Relaxed structures from a DFT study of the step Mg-O-H* + HfCl4 → Mg-O-HfCl3* + HCl (earlier: MgCp2 binds at O-H and loses Cp as CpH, then H2O replaces the grafted group's Cp with OH, releasing CpH) on α-cristobalite SiO2(101) with 4.9 single silanols per nm²

They can include metastable forms, forms that only their symmetry keeps from distorting, and reference structures, such as a clean host or a free molecule. Many lattices were held, and may come from another functional. Learned potentials proposed many of the starting structures, and made any amorphous part.

A slab (16 H, 1 Mg, 65 O and 32 Si atoms), relaxed in r2SCAN+rVV10 with the first 40 atoms held:
114
Lattice="12.8567 0 0 -2.0524 12.6918 0 0 0 20" pbc="T T F"
H 7.08 2.814 4.75
H 3.353 5.987 4.75
H -0.375 9.16 4.75
H 8.755 12.333 4.75
H 1.73 0.184 5.224
H 10.859 3.357 5.224
H 7.132 6.53 5.224
H 3.405 9.703 5.224
O 5.86 1.102 6.082
Si 6.589 2.542 6.105
O 2.133 4.275 6.082
Si 2.862 5.715 6.105
O 11.262 7.448 6.082
Si -0.866 8.888 6.105
O 7.535 10.621 6.082
Si 8.264 12.061 6.105
O 9.266 0.518 6.524
O 5.539 3.691 6.524
O 1.812 6.864 6.524
O 10.942 10.037 6.524
Si 2.254 0.294 6.593
O 0 2.816 6.648
Si 11.383 3.467 6.593
O 9.129 5.989 6.648
Si 7.656 6.64 6.593
O 5.402 9.162 6.648
Si 3.929 9.813 6.593
O 1.675 12.335 6.648
O 2.383 1.84 7.04
O 11.512 5.013 7.04
O 7.785 8.186 7.04
O 4.058 11.358 7.04
Si 5.232 0.017 7.095
Si 1.505 3.19 7.095
Si 10.634 6.363 7.095
Si 6.907 9.536 7.095
O 7.806 2.577 7.164
O 4.078 5.75 7.164
O 0.351 8.923 7.164
O 9.48 12.096 7.164
Si 9.109 1.721 7.598
O 10.407 2.679 7.617
Si 5.38 4.896 7.604
O 6.681 5.851 7.614
Si 1.649 8.065 7.607
O 2.954 9.019 7.614
Si 10.776 11.235 7.604
O -0.776 12.19 7.615
O 5.291 0.602 8.61
O 1.513 3.803 8.589
O 10.647 7.011 8.571
O 6.922 10.197 8.565
O 8.927 1.145 9.098
O 5.2 4.342 9.108
O 1.45 7.484 9.1
O 10.527 10.653 9.088
O 5.396 8.557 9.944
Si 4.505 0.399 10.003
O -0.013 2.178 10.005
Si 0.828 3.57 10.03
O 9.133 5.38 9.974
Si 9.948 6.782 10
Si 6.214 9.951 9.982
O 1.612 11.719 9.977
O 3.616 1.704 10.304
O -0.167 4.808 10.342
O 8.934 7.999 10.318
O 5.194 11.177 10.294
Si 9.35 1.403 10.638
Si 1.884 7.745 10.643
Si 11.01 10.856 10.624
Si 5.619 4.592 10.654
O -0.396 10.206 10.829
O 3.356 7.136 10.921
O 10.793 0.773 10.98
O 9.462 2.97 10.992
O 7.085 3.979 10.956
O 5.75 6.168 11.006
O 1.994 9.309 10.988
O -1.737 12.429 10.98
Si 12.364 1.122 11.147
Si 8.64 4.353 11.132
O 11.096 6.776 11.139
Si 4.899 7.534 11.112
O 7.35 9.965 11.13
O 1.958 3.545 11.183
Si 1.126 10.676 11.173
O 5.581 0.302 11.284
O 8.204 0.676 11.539
Si -0.421 5.932 11.484
Si 8.679 9.103 11.478
Si 4.99 12.257 11.468
Si 3.334 2.749 11.552
O 4.54 3.848 11.583
O 0.83 6.948 11.584
O 9.937 10.108 11.587
O 5.153 8.282 12.549
O -0.209 1.773 12.617
O 8.919 5.033 12.591
O 1.333 11.34 12.585
H 0.719 1.762 12.895
O 3.209 1.941 12.906
H 9.845 5.016 12.879
O -0.782 5.207 12.903
H 6.067 8.24 12.87
O 8.308 8.354 12.879
H 4.87 10.519 12.898
O 4.947 11.488 12.922
H 8.672 7.471 13.019
Mg 4.068 0.286 13.118
H -0.361 4.359 13.083
H 4.166 12.339 14.157
O 5.493 0.223 14.508
H 5.887 0.982 14.947

A slab (16 H, 1 Mg, 65 O and 32 Si atoms), relaxed in rev-vdW-DF2 with the first 40 atoms held:
114
Lattice="12.8567 0 0 -2.0524 12.6918 0 0 0 20" pbc="T T F"
H 7.08 2.814 4.75
H 3.353 5.987 4.75
H -0.375 9.16 4.75
H 8.755 12.333 4.75
H 1.73 0.184 5.224
H 10.859 3.357 5.224
H 7.132 6.53 5.224
H 3.405 9.703 5.224
O 5.86 1.102 6.082
Si 6.589 2.542 6.105
O 2.133 4.275 6.082
Si 2.862 5.715 6.105
O 11.262 7.448 6.082
Si -0.866 8.888 6.105
O 7.535 10.621 6.082
Si 8.264 12.061 6.105
O 9.266 0.518 6.524
O 5.539 3.691 6.524
O 1.812 6.864 6.524
O 10.942 10.037 6.524
Si 2.254 0.294 6.593
O 0 2.816 6.648
Si 11.383 3.467 6.593
O 9.129 5.989 6.648
Si 7.656 6.64 6.593
O 5.402 9.162 6.648
Si 3.929 9.813 6.593
O 1.675 12.335 6.648
O 2.383 1.84 7.04
O 11.512 5.013 7.04
O 7.785 8.186 7.04
O 4.058 11.358 7.04
Si 5.232 0.017 7.095
Si 1.505 3.19 7.095
Si 10.634 6.363 7.095
Si 6.907 9.536 7.095
O 7.806 2.577 7.164
O 4.078 5.75 7.164
O 0.351 8.923 7.164
O 9.48 12.096 7.164
Si 9.11 1.717 7.62
O 10.417 2.68 7.648
Si 5.38 4.892 7.626
O 6.691 5.852 7.646
Si 1.65 8.06 7.629
O 2.963 9.02 7.646
Si 10.776 11.23 7.626
O -0.767 12.191 7.647
O 5.292 0.611 8.624
O 1.517 3.816 8.597
O 10.651 7.022 8.582
O 6.927 10.207 8.576
O 8.916 1.131 9.129
O 5.185 4.328 9.138
O 1.437 7.464 9.128
O 10.51 10.64 9.117
Si 4.498 0.396 10.025
O 0 2.156 10.021
Si 0.821 3.573 10.045
O 9.142 5.361 9.992
Si 9.944 6.785 10.019
O 5.407 8.536 9.964
Si 6.213 9.952 10.002
O 1.618 11.693 9.997
O 3.584 1.7 10.326
O -0.208 4.804 10.349
O 8.902 7.997 10.331
O 5.167 11.174 10.311
Si 9.367 1.379 10.678
Si 5.633 4.566 10.692
Si 1.898 7.713 10.68
Si 11.025 10.827 10.659
O -0.381 10.14 10.84
O 3.375 7.072 10.941
O 10.813 0.718 11.01
O 9.516 2.953 11.046
O 7.102 3.918 10.976
O 2.044 9.284 11.038
O -1.683 12.406 11.031
O 5.802 6.148 11.061
Si 12.39 1.1 11.187
O 1.951 3.586 11.214
Si 8.658 4.332 11.171
O 11.091 6.807 11.177
Si 4.918 7.511 11.151
O 7.348 9.995 11.169
Si 1.138 10.646 11.209
O 5.57 0.315 11.331
Si -0.438 5.921 11.519
Si 8.667 9.096 11.519
Si 4.982 12.245 11.512
O 8.215 0.662 11.601
Si 3.313 2.748 11.591
O 4.552 3.828 11.646
O 0.842 6.918 11.642
O 9.949 10.086 11.647
O 8.918 5.032 12.639
O 5.154 8.279 12.597
O 1.318 11.316 12.634
O -0.191 1.772 12.663
H 0.749 1.757 12.946
H 9.856 5.022 12.931
O -0.828 5.176 12.937
H 6.079 8.233 12.924
O 8.267 8.33 12.92
H 4.858 10.477 12.937
O 3.15 1.93 12.951
H 8.619 7.428 13.046
O 4.926 11.458 12.971
H -0.421 4.305 13.103
Mg 4.041 0.278 13.176
H 4.149 12.298 14.216
O 5.473 0.19 14.585
H 5.88 0.951 15.031

A slab (16 H, 1 Mg, 65 O and 32 Si atoms), relaxed in PBEsol with the first 40 atoms held:
114
Lattice="12.8567 0 0 -2.0524 12.6918 0 0 0 20" pbc="T T F"
H 7.08 2.814 4.75
H 3.353 5.987 4.75
H -0.375 9.16 4.75
H 8.755 12.333 4.75
H 1.73 0.184 5.224
H 10.859 3.357 5.224
H 7.132 6.53 5.224
H 3.405 9.703 5.224
O 5.86 1.102 6.082
Si 6.589 2.542 6.105
O 2.133 4.275 6.082
Si 2.862 5.715 6.105
O 11.262 7.448 6.082
Si -0.866 8.888 6.105
O 7.535 10.621 6.082
Si 8.264 12.061 6.105
O 9.266 0.518 6.524
O 5.539 3.691 6.524
O 1.812 6.864 6.524
O 10.942 10.037 6.524
Si 2.254 0.294 6.593
O 0 2.816 6.648
Si 11.383 3.467 6.593
O 9.129 5.989 6.648
Si 7.656 6.64 6.593
O 5.402 9.162 6.648
Si 3.929 9.813 6.593
O 1.675 12.335 6.648
O 2.383 1.84 7.04
O 11.512 5.013 7.04
O 7.785 8.186 7.04
O 4.058 11.358 7.04
Si 5.232 0.017 7.095
Si 1.505 3.19 7.095
Si 10.634 6.363 7.095
Si 6.907 9.536 7.095
O 7.806 2.577 7.164
O 4.078 5.75 7.164
O 0.351 8.923 7.164
O 9.48 12.096 7.164
Si 9.112 1.72 7.616
O 10.415 2.68 7.636
Si 5.382 4.895 7.621
O 6.689 5.852 7.633
Si 1.651 8.062 7.625
O 2.961 9.02 7.633
Si 10.777 11.233 7.621
O -0.768 12.189 7.635
O 5.284 0.59 8.628
O 1.517 3.802 8.598
O 10.653 7.015 8.578
O 6.928 10.196 8.575
O 8.934 1.162 9.134
O 5.206 4.358 9.143
O 1.457 7.488 9.133
O 10.512 10.668 9.12
Si 4.502 0.387 10.035
O -0.001 2.153 10.025
Si 0.828 3.56 10.046
O 9.137 5.366 9.984
Si 9.947 6.779 10.011
O 5.382 8.55 9.956
Si 6.21 9.947 9.995
O 1.596 11.705 10.019
O 3.617 1.705 10.335
O -0.191 4.794 10.347
O 8.915 7.995 10.317
O 5.185 11.181 10.297
Si 9.351 1.412 10.689
Si 5.619 4.606 10.702
Si 1.876 7.74 10.693
Si 10.994 10.848 10.67
O -0.413 10.178 10.867
O 7.088 3.99 11.027
O 3.355 7.136 10.999
O 10.797 0.78 11.054
O 9.467 2.979 11.077
O 5.758 6.183 11.08
O 1.986 9.304 11.063
O -1.739 12.418 11.069
Si 12.377 1.131 11.21
O 1.958 3.567 11.208
Si 8.649 4.376 11.19
O 11.096 6.797 11.16
Si 4.902 7.557 11.169
O 7.342 9.976 11.159
Si 1.104 10.674 11.233
O 5.578 0.295 11.328
Si -0.44 5.91 11.507
Si 8.659 9.08 11.504
Si 4.99 12.239 11.501
O 8.206 0.667 11.59
Si 3.327 2.75 11.59
O 4.541 3.85 11.637
O 0.827 6.915 11.634
O 9.924 10.084 11.641
O 8.959 5.105 12.63
O 5.198 8.345 12.59
O -0.168 1.825 12.666
O 1.289 11.342 12.654
H 0.783 1.82 12.914
H 9.913 5.091 12.883
O 12.006 5.16 12.913
H 6.143 8.29 12.869
O 8.245 8.296 12.888
H 4.921 10.449 12.901
O 4.946 11.436 12.95
O 3.163 1.946 12.955
H -0.491 4.261 13.042
H 8.565 7.374 12.976
Mg 4.038 0.289 13.18
H 4.146 12.203 14.105
O 5.496 0.11 14.53
H 5.947 0.839 14.985

A slab (3 Cl, 15 H, 1 Hf, 1 Mg, 65 O and 32 Si atoms), relaxed in r2SCAN+rVV10 with the first 40 atoms held:
117
Lattice="12.8567 0 0 -2.0524 12.6918 0 0 0 23" pbc="T T F"
H 7.08 2.814 4.75
H 3.353 5.987 4.75
H -0.375 9.16 4.75
H 8.755 12.333 4.75
H 1.73 0.184 5.224
H 10.859 3.357 5.224
H 7.132 6.53 5.224
H 3.405 9.703 5.224
O 5.86 1.102 6.082
Si 6.589 2.542 6.105
O 2.133 4.275 6.082
Si 2.862 5.715 6.105
O 11.262 7.448 6.082
Si -0.866 8.888 6.105
O 7.535 10.621 6.082
Si 8.264 12.061 6.105
O 9.266 0.518 6.524
O 5.539 3.691 6.524
O 1.812 6.864 6.524
O 10.942 10.037 6.524
Si 2.254 0.294 6.593
O 0 2.816 6.648
Si 11.383 3.467 6.593
O 9.129 5.989 6.648
Si 7.656 6.64 6.593
O 5.402 9.162 6.648
Si 3.929 9.813 6.593
O 1.675 12.335 6.648
O 2.383 1.84 7.04
O 11.512 5.013 7.04
O 7.785 8.186 7.04
O 4.058 11.358 7.04
Si 5.232 0.017 7.095
Si 1.505 3.19 7.095
Si 10.634 6.363 7.095
Si 6.907 9.536 7.095
O 7.806 2.577 7.164
O 4.078 5.75 7.164
O 0.351 8.923 7.164
O 9.48 12.096 7.164
Si 9.103 1.721 7.598
O 10.411 2.67 7.62
Si 5.378 4.898 7.589
O 6.684 5.846 7.618
Si 1.651 8.065 7.608
O 2.956 9.02 7.613
Si 10.778 11.236 7.61
O -0.775 12.194 7.616
O 5.301 0.637 8.588
O 1.532 3.767 8.609
O 10.668 6.973 8.588
O 6.925 10.189 8.572
O 8.861 1.159 9.093
O 5.153 4.321 9.075
O 1.47 7.484 9.101
O 10.56 10.681 9.111
O 1.735 11.617 9.901
Si 4.545 0.334 9.972
O 0.035 2.134 10.043
O 9.246 5.298 10.031
Si 10.041 6.713 10.05
O 5.516 8.46 9.953
Si 6.279 9.882 10.011
Si 0.872 3.523 10.063
O 3.554 1.561 10.311
O -0.106 4.753 10.407
O 9.005 7.912 10.377
O 5.217 11.058 10.382
Si 9.359 1.325 10.621
Si 5.685 4.516 10.586
Si 1.955 7.715 10.636
Si 11.069 10.836 10.647
O 7.139 3.839 10.749
O 10.809 0.646 10.795
O -0.319 10.217 10.815
O 3.431 7.081 10.852
O 5.819 6.065 11.011
O 2.069 9.27 11.014
Si 12.336 1.068 11.127
O 9.493 2.867 11.079
Si 8.659 4.256 11.12
Si 4.975 7.443 11.108
O 7.439 9.912 11.134
O -1.718 12.396 11.089
O 5.661 0.356 11.197
O 2.027 3.462 11.209
O 11.201 6.72 11.17
Si 1.215 10.651 11.152
Si 3.414 2.687 11.458
O 4.634 3.733 11.53
Si 8.757 9.043 11.51
Si 5 12.211 11.476
O 8.288 0.537 11.558
Si -0.313 5.889 11.557
O 0.923 6.925 11.591
O 10.024 10.04 11.599
O 1.449 11.4 12.513
O 12.465 1.83 12.566
O 8.786 5.002 12.557
O 5.196 8.159 12.557
O 3.479 1.836 12.874
H 6.098 8.12 12.908
O 8.382 8.336 12.928
O 4.603 11.604 12.947
H -0.56 4.241 13.034
O -0.46 5.199 13.009
H 8.795 7.484 13.115
H 4.719 10.658 13.107
Mg 4.654 0.008 13.195
H 8.646 4.454 13.342
H 12.4 1.301 13.365
H 3.668 2.385 13.656
Cl 8.299 2.545 14.635
O 5.341 0.857 14.747
Cl 4.754 4.07 15.039
Hf 6.15 2.252 15.603
Cl 6.232 1.833 17.895

A slab (3 Cl, 15 H, 1 Hf, 1 Mg, 65 O and 32 Si atoms), relaxed in rev-vdW-DF2 with the first 40 atoms held:
117
Lattice="12.8567 0 0 -2.0524 12.6918 0 0 0 23" pbc="T T F"
H 7.08 2.814 4.75
H 3.353 5.987 4.75
H -0.375 9.16 4.75
H 8.755 12.333 4.75
H 1.73 0.184 5.224
H 10.859 3.357 5.224
H 7.132 6.53 5.224
H 3.405 9.703 5.224
O 5.86 1.102 6.082
Si 6.589 2.542 6.105
O 2.133 4.275 6.082
Si 2.862 5.715 6.105
O 11.262 7.448 6.082
Si -0.866 8.888 6.105
O 7.535 10.621 6.082
Si 8.264 12.061 6.105
O 9.266 0.518 6.524
O 5.539 3.691 6.524
O 1.812 6.864 6.524
O 10.942 10.037 6.524
Si 2.254 0.294 6.593
O 0 2.816 6.648
Si 11.383 3.467 6.593
O 9.129 5.989 6.648
Si 7.656 6.64 6.593
O 5.402 9.162 6.648
Si 3.929 9.813 6.593
O 1.675 12.335 6.648
O 2.383 1.84 7.04
O 11.512 5.013 7.04
O 7.785 8.186 7.04
O 4.058 11.358 7.04
Si 5.232 0.017 7.095
Si 1.505 3.19 7.095
Si 10.634 6.363 7.095
Si 6.907 9.536 7.095
O 7.806 2.577 7.164
O 4.078 5.75 7.164
O 0.351 8.923 7.164
O 9.48 12.096 7.164
Si 9.104 1.716 7.62
Si 5.378 4.893 7.611
O 6.693 5.846 7.649
Si 1.652 8.06 7.63
O 2.965 9.02 7.644
Si 10.779 11.231 7.632
O -0.766 12.195 7.647
O 10.42 2.67 7.651
O 5.298 0.642 8.604
O 1.535 3.78 8.619
O 10.676 6.984 8.599
O 6.934 10.198 8.583
O 8.848 1.144 9.124
O 5.133 4.305 9.103
O 1.457 7.467 9.13
O 10.544 10.662 9.139
O 1.733 11.599 9.935
Si 4.538 0.332 10
O 9.253 5.282 10.046
O 5.515 8.446 9.966
Si 6.272 9.885 10.026
O 0.043 2.115 10.06
Si 0.865 3.527 10.08
Si 10.036 6.717 10.067
O 3.527 1.56 10.342
O -0.144 4.751 10.42
O 8.972 7.912 10.383
O 5.188 11.063 10.383
Si 5.697 4.495 10.617
Si 9.371 1.303 10.659
Si 1.964 7.687 10.674
Si 11.076 10.804 10.684
O 10.824 0.597 10.818
O 7.151 3.784 10.757
O -0.312 10.15 10.836
O 3.443 7.023 10.877
O 9.534 2.852 11.13
O 5.867 6.052 11.051
Si 4.989 7.425 11.142
O 2.113 9.25 11.065
O -1.675 12.373 11.136
O 5.652 0.367 11.248
Si 12.355 1.045 11.164
O 2.019 3.494 11.247
Si 8.669 4.238 11.152
O 11.188 6.746 11.213
O 7.425 9.937 11.173
Si 1.22 10.624 11.199
Si 3.401 2.689 11.506
Si 8.736 9.032 11.547
Si 4.994 12.199 11.516
O 8.297 0.524 11.62
O 4.646 3.724 11.592
Si -0.334 5.879 11.6
O 0.928 6.904 11.649
O 10.024 10.02 11.66
O 12.472 1.82 12.613
O 8.764 5.004 12.597
O 5.198 8.157 12.6
O 1.422 11.376 12.576
O 3.442 1.834 12.936
H 6.113 8.121 12.952
O 8.332 8.299 12.962
O 4.592 11.562 12.989
H -0.568 4.199 13.07
O -0.505 5.171 13.055
H 8.724 7.42 13.124
H 4.697 10.599 13.121
Mg 2.58 12.685 13.264
H 12.45 1.276 13.417
H 8.617 4.45 13.391
H 3.621 2.402 13.723
O 5.335 0.833 14.828
Cl 8.247 2.634 14.784
Cl 4.615 4.027 15.166
Hf 6.087 2.253 15.719
Cl 6.157 1.8 18.013

A slab (3 Cl, 15 H, 1 Hf, 1 Mg, 65 O and 32 Si atoms), relaxed in PBEsol with the first 40 atoms held:
117
Lattice="12.8567 0 0 -2.0524 12.6918 0 0 0 23" pbc="T T F"
H 7.08 2.814 4.75
H 3.353 5.987 4.75
H -0.375 9.16 4.75
H 8.755 12.333 4.75
H 1.73 0.184 5.224
H 10.859 3.357 5.224
H 7.132 6.53 5.224
H 3.405 9.703 5.224
O 5.86 1.102 6.082
Si 6.589 2.542 6.105
O 2.133 4.275 6.082
Si 2.862 5.715 6.105
O 11.262 7.448 6.082
Si -0.866 8.888 6.105
O 7.535 10.621 6.082
Si 8.264 12.061 6.105
O 9.266 0.518 6.524
O 5.539 3.691 6.524
O 1.812 6.864 6.524
O 10.942 10.037 6.524
Si 2.254 0.294 6.593
O 0 2.816 6.648
Si 11.383 3.467 6.593
O 9.129 5.989 6.648
Si 7.656 6.64 6.593
O 5.402 9.162 6.648
Si 3.929 9.813 6.593
O 1.675 12.335 6.648
O 2.383 1.84 7.04
O 11.512 5.013 7.04
O 7.785 8.186 7.04
O 4.058 11.358 7.04
Si 5.232 0.017 7.095
Si 1.505 3.19 7.095
Si 10.634 6.363 7.095
Si 6.907 9.536 7.095
O 7.806 2.577 7.164
O 4.078 5.75 7.164
O 0.351 8.923 7.164
O 9.48 12.096 7.164
Si 9.105 1.72 7.614
O 10.418 2.67 7.639
Si 5.379 4.896 7.604
O 6.692 5.846 7.638
Si 1.654 8.063 7.625
O 2.962 9.022 7.632
Si 10.78 11.234 7.628
O -0.768 12.194 7.635
O 5.298 0.628 8.605
O 1.536 3.762 8.621
O 10.672 6.96 8.604
O 6.933 10.197 8.577
O 8.857 1.176 9.126
O 5.138 4.328 9.102
O 1.482 7.491 9.133
O 10.558 10.691 9.145
O 1.711 11.623 9.95
Si 4.543 0.337 10.003
O 5.512 8.459 9.96
Si 6.277 9.889 10.021
O 0.03 2.13 10.073
Si 0.873 3.524 10.083
O 9.246 5.291 10.087
Si 10.047 6.709 10.079
O 3.563 1.584 10.338
O -0.112 4.764 10.413
O 9.002 7.917 10.386
O 5.205 11.069 10.381
Si 5.676 4.529 10.62
Si 9.351 1.337 10.667
Si 1.959 7.725 10.682
Si 11.057 10.838 10.698
O 10.803 0.648 10.846
O 7.125 3.824 10.778
O 3.44 7.092 10.927
O -0.33 10.207 10.881
O 5.838 6.08 11.056
O 2.074 9.283 11.077
O 5.659 0.362 11.242
Si 12.333 1.081 11.185
O 9.485 2.874 11.167
O 2.02 3.478 11.249
Si 8.636 4.265 11.188
O 11.203 6.733 11.215
Si 4.992 7.467 11.157
O 7.435 9.937 11.155
Si 1.206 10.664 11.222
O -1.722 12.398 11.165
Si 3.411 2.696 11.508
Si 8.739 9.035 11.537
Si 4.999 12.199 11.512
O 8.285 0.537 11.614
O 4.625 3.763 11.593
Si -0.311 5.88 11.594
O 0.928 6.924 11.642
O 10.012 10.033 11.66
O 12.466 1.864 12.623
O 8.719 5.028 12.63
O 5.259 8.205 12.597
O 1.441 11.409 12.594
O 3.461 1.838 12.926
H 6.201 8.196 12.887
O 8.308 8.299 12.939
H -0.521 4.191 13.04
O -0.464 5.165 13.043
O 4.608 11.568 12.983
H 8.664 7.399 13.077
H 4.7 10.601 13.102
Mg 4.663 0.029 13.244
H 12.453 1.322 13.428
H 8.461 4.511 13.425
H 3.56 2.403 13.739
O 5.378 0.858 14.805
Cl 7.862 3.196 15.162
Cl 4.005 3.756 15.394
Hf 5.792 2.283 15.869
Cl 5.821 1.601 18.091
